formula, space group, case, method, remark, mean outward relaxation of the nearest neighbours around the defect [Å], maximum change in position of a host atom [Å]
Ti2Ru4PtAl3, "R3m, #160", "neutral platinum on the ruthenium site (site 2 of 4), 30 atoms per supercell", r2SCAN meta-GGA, -, 0.052, 0.089
CdZn2S2Te, P3m1, "neutral Zn vacancy (next to 3 S and 1 Te), 24-atom cell", r2SCAN meta-GGA, -, -0.030, 0.264
V3WAl2C2, "P3m1, #156", "neutral tungsten vacancy, 32 atoms per supercell", r2SCAN meta-GGA, -, -0.067, 0.076
Sc2GaAl3N6, "P3m1, #156", "neutral nitrogen vacancy (site 6 of 6), 48 atoms per supercell", r2SCAN meta-GGA, -, 0.055, 0.070
BeZnTe2, Pmc21, "neutral Te vacancy (site 1 of 2), 32-atom cell", HSE06 hybrid DFT, -, -0.104, 1.024
Sn3SbBi3, P-1, "neutral Sn vacancy (site 2 of 3), 28-atom cell", DFT (PBEsol), -, -0.231, 0.586
Li2H4O2BrI, "Pmm2, #25", "neutral hydrogen vacancy (site 1 of 2), 40 atoms per supercell", HSE06 hybrid DFT, -, 0.670, 0.726
Pd5Cu5B2, F-43m, "neutral Cu vacancy (14-fold site), 24-atom cell", r2SCAN meta-GGA, -, -0.004, 0.045
In5PAsSb3, Imm2, "neutral In vacancy (site 4 of 5), 30-atom cell", r2SCAN meta-GGA, -, -0.391, 0.707
Ge3Sb2Se2Te4, "Cm, #8", "neutral tellurium on the germanium site (site 2 of 3), 33 atoms per supercell", r2SCAN+rVV10, -, 0.375, 0.409
BaPtZn, "P63/mmc, #194", "neutral barium vacancy, 24 atoms per supercell", r2SCAN meta-GGA, -, -0.003, 0.096
Sc4Rh3Cu, P4/mmm, "neutral Cu-on-Sc antisite (14-fold site), 32-atom cell", r2SCAN meta-GGA, -, -0.078, 0.244
Sc4Sb2PS, "P2/m, #10", "neutral antimony on the sulfur site, 32 atoms per supercell", r2SCAN meta-GGA, -, 0.118, 0.129
MgTi2Rh3, P4/mmm, "neutral Ti-on-Rh antisite (next to 4 Mg, 6 Rh and 4 Ti), 24-atom cell", r2SCAN meta-GGA, -, 0.017, 0.073
NaZnP, "P63/mmc, #194", "neutral zinc on the sodium site, 24 atoms per supercell", r2SCAN meta-GGA, -, -0.032, 0.118
HfTa2V3C6, "P4mm, #99", "neutral vanadium vacancy (site 1 of 3), 48 atoms per supercell", r2SCAN meta-GGA, -, 0.057, 0.182
CuGe, P63/mmc, "neutral Cu-on-Ge antisite, 32-atom cell", r2SCAN meta-GGA, -, 0.018, 0.060
GeSi13, "R3m, #160", "neutral silicon vacancy (site 9 of 13), 42 atoms per supercell", DFT (PBEsol), doubtful: a label or description may not fit the structure that was computed, -0.566, 1.933
LiCoSO4F, P-1, "neutral Li vacancy, 32-atom cell", r2SCAN meta-GGA, -, 0.111, 0.170
MgPd2Cu, "P4/mmm, #123", "neutral copper on the palladium site, 32 atoms per supercell", r2SCAN meta-GGA, -, -0.014, 0.048
Ge6SSe3Te2, "P1, #1", "neutral tellurium vacancy (site 1 of 2), 36 atoms per supercell", DFT (PBEsol), -, -0.204, 0.941
ScAsS, P4/nmm, "neutral Sc vacancy, 48-atom cell", r2SCAN meta-GGA, -, 0.032, 0.096
kieserite-type H2NiSeO5, -, "neutral oxygen vacancy (next to 2 H), 36 atoms per supercell", r2SCAN meta-GGA, -, -0.690, 0.725
Nb4WGe3, "C2/c, #15", "neutral tungsten vacancy, 32 atoms per supercell", r2SCAN meta-GGA, -, -0.142, 0.193
CuGeAsTe, "R3m, #160", "neutral germanium vacancy, 28 atoms per supercell", r2SCAN meta-GGA, -, -0.153, 0.312
Ga3AlN3As, Pm, "neutral N vacancy (site 4 of 6), 32-atom cell", r2SCAN meta-GGA, -, -0.031, 0.372
Mn3TeO8, P2, "neutral O vacancy (site 1 of 4), 24-atom cell", r2SCAN meta-GGA, -, 0.107, 0.178
SrCa5Ag6, P2/m, "neutral Sr-on-Ca antisite (site 2 of 3), 24-atom cell", r2SCAN meta-GGA, -, 0.052, 0.101
TaVMoRu, "P4mm, #99", "neutral vanadium on the ruthenium site, 32 atoms per supercell", r2SCAN meta-GGA, -, -0.005, 0.025
MgScAu4Al2, "R-3m, #166", "neutral gold vacancy (next to 4 Al, 6 Au, 3 Mg and 1 Sc), 32 atoms per supercell", r2SCAN meta-GGA, -, -0.056, 0.186
CaPdRuGe2, "I-4m2, #119", "neutral calcium vacancy, 25 atoms per supercell", r2SCAN meta-GGA, -, -0.002, 0.048
KCuS, "P63/mmc, #194", "neutral copper on the sulfur site, 24 atoms per supercell", r2SCAN meta-GGA, -, 0.117, 0.117